formula; symmetry; case; functional; remark; local spin population from Voronoi analysis [electrons]
3C-SiC; F-43m; B on C's site next to interstitial H, 3C polytype, charge +1, spin 1/2, about C2v symmetry, nucleus: Si with 3 C at 1.87 to 1.88 Å and 1 B at 2.01 Å, 2.01 Å from the atom with the most spin, mean of 2 alike; DD-PBE0 on HSE06 geometries; probably depends on the cell's size; 0.044
HfO₂; Pca2₁; hafnium-site tungsten, charge -3, spin 1/2, about C1 symmetry, nucleus: W with 5 O at 2.03 to 2.32 Å and 1 Hf at 2.92 Å, part of the defect and with the most spin; PBEsol on HSE06 geometries; the electron may be partly the host's own; 0.744